BaCaCdO3 (barium calcium cadmium oxide) (space group Cmcm, No. 63) was studied in DFT (r2SCAN), where its calculated density equals 5.310 g cm⁻³, its unit-cell parameter a equals 3.748 Å, its c lattice constant equals 8.919 Å and its average distance from the O site to its first coordination shell equals 2.355 Å.

Within DFT (r2SCAN), HfSi2GeO8 (space group Cmmm, No. 65) is found to have a calculated density of 6.463 g cm⁻³, a mean NN distance of 1.823 Å, a unit-cell parameter a of 6.150 Å, a lattice parameter b of 6.327 Å, a c lattice constant of 5.748 Å and a mean bond length between the Si site and its 6 nearest neighbours of 1.818 Å.

Within DFT (r2SCAN), AgAl3Bi2Te2 (silver aluminum bismuth telluride) (space group P-4m2, No. 115) is found to have a calculated density of 5.675 g cm⁻³, a mean NN distance of 2.717 Å, a unit-cell parameter a of 4.434 Å, a c lattice constant of 12.83 Å and a mean bond length between the Bi site and its 4 nearest neighbours of 2.735 Å.

Cd3HgS3Te (space group Cm, No. 8) was studied in hybrid DFT (HSE06), where its calculated density equals 5.680 g cm⁻³, its mean NN distance equals 2.590 Å, its unit-cell parameter a equals 15.83 Å, its lattice parameter b equals 4.297 Å, its c lattice constant equals 7.399 Å and its β angle of the conventional unit cell equals 117.8 °.

Within DFT (r2SCAN), Ba2CaPbTe4 (space group P2/m) is found to have a calculated density of 5.532 g cm⁻³, a mean NN distance of 3.326 Å, a unit-cell parameter a of 8.273 Å, a lattice parameter b of 4.781 Å, a c lattice constant of 8.305 Å and a β angle of the conventional unit cell of 109.4 °.

Experiment gives VB (CrB type, Cmcm) a density of 5.44 g/cm³ (pycnometry). VB (vanadium boride) (space group Pnma, No. 62) was studied in DFT (r2SCAN), where its calculated density equals 5.700 g cm⁻³, its mean NN distance equals 2.006 Å, its unit-cell parameter a equals 5.648 Å, its lattice parameter b equals 2.966 Å, its c lattice constant equals 4.295 Å and its min. NN distance for V equals 2.221 Å.

RhAg3Zn4 intermetallic (space group P4/mmm, No. 123) was studied in DFT (r2SCAN), where its calculated density equals 9.560 g cm⁻³, its mean NN distance equals 2.668 Å, its unit-cell parameter a equals 3.048 Å, its c lattice constant equals 12.86 Å and its mean bond length between the Rh site and its 12 nearest neighbours equals 2.733 Å.

Within DFT (r2SCAN), TiTaAu intermetallic (space group P4/nmm, No. 129) is found to have a calculated density of 13.68 g cm⁻³, a mean NN distance of 2.762 Å, a unit-cell parameter a of 3.344 Å, a c lattice constant of 9.241 Å and a mean bond length between the Ta site and its 14 nearest neighbours of 3.019 Å.

HfTaSi2 (space group P4/mmm) was studied in DFT (r2SCAN), where its calculated density equals 10.72 g cm⁻³, its mean NN distance equals 2.802 Å, its unit-cell parameter a equals 4.112 Å, its c lattice constant equals 3.808 Å and its mean bond length between the Si site and its 12 nearest neighbours equals 2.837 Å.

Within DFT (r2SCAN), LiAlSnPbO6 (space group R3, No. 146) is found to have a calculated density of 6.823 g cm⁻³, a mean NN distance of 1.955 Å, a unit-cell parameter a of 5.185 Å, a c lattice constant of 14.29 Å, an average distance from Pb to its 6 nearest neighbors of 2.193 Å and an average distance from Sn to its 6 nearest neighbors of 2.071 Å.

NaPS3 (space group Immm) was studied in DFT (r2SCAN), where its calculated density equals 2.008 g cm⁻³, its mean NN distance equals 2.229 Å, its unit-cell parameter a equals 6.893 Å, its lattice parameter b equals 8.080 Å, its c lattice constant equals 8.919 Å and its mean bond length between the Na site and its 13 nearest neighbours equals 3.477 Å.

MgZrSiO5 (space group Cc, No. 9) was studied in DFT (r2SCAN), where its calculated density equals 3.779 g cm⁻³, its mean NN distance equals 1.764 Å, its unit-cell parameter a equals 7.019 Å, its lattice parameter b equals 8.311 Å, its c lattice constant equals 7.363 Å and its β angle of the conventional unit cell equals 113.8 °.

Zr6CuAg intermetallic (space group Pm-3, No. 200) was studied in DFT (r2SCAN), where its calculated density equals 7.199 g cm⁻³, its mean NN distance equals 2.799 Å, its unit-cell parameter a equals 5.493 Å and its mean bond length between the Cu site and its 12 nearest neighbours equals 3.062 Å.

Within r2SCAN+D3(BJ), In2Al4Se3S3 (space group Cm, No. 8) is found to have a calculated density of 3.691 g cm⁻³, a mean NN distance of 2.398 Å, a unit-cell parameter a of 17.18 Å, a lattice parameter b of 3.706 Å, a c lattice constant of 9.783 Å and a β angle of the conventional unit cell of 104.3 °.

InGa5BN7 (space group R3m) was studied in DFT (r2SCAN), where its calculated density equals 6.070 g cm⁻³, its mean NN distance equals 1.867 Å, its unit-cell parameter a equals 3.157 Å, its c lattice constant equals 54.43 Å and its average distance from the N site to its first coordination shell equals 1.940 Å.

Within DFT (r2SCAN), WCu4 intermetallic (space group R-3m, No. 166) is found to have a calculated density of 11.45 g cm⁻³, a mean NN distance of 2.543 Å, a unit-cell parameter a of 2.644 Å, a c lattice constant of 31.48 Å and a mean bond length between the Cu site and its 12 nearest neighbours of 2.606 Å.